Task: estimate the r2SCAN+rVV10 result for Cd adatom on a free-standing 1H-MoSe2 monolayer with two neighbouring V_Se2 column vacancies, top and bottom Se missing in each (adsorbed state, relaxed).
Answer: atoms-in-molecules (AIM) charge on Cd 0.38 e, Hirshfeld-partitioned spin magnetization on Cd 0.00 Bohr magnetons, net magnetic moment (spin) 0.0 Bohr magnetons, nearest-neighbor Cd–Mo distance 2.74 Å and nearest-neighbor Cd–Se distance 2.75 Å

Q: What does DFT-r2SCAN give for Cd_{Rh} in cubic rhodium aluminide (Pm-3m, No. 221)?
A: The partial charge on cadmium from Bader analysis is -0.58 e, the local magnetic moment on Cd is 0 Bohr magnetons, the relaxation volume ΔV_rel is 8.3 Å³, the shortest Cd-Al interatomic distance is 2.68 Å and the shortest Cd-Rh interatomic distance is 2.97 Å.